monoclinic SbTeSe$_3$ [#11]
functional: r²SCAN+rVV10, with independent particles
film k at 248 nm: 2.17
n (film, λ = 248 nm): 1.46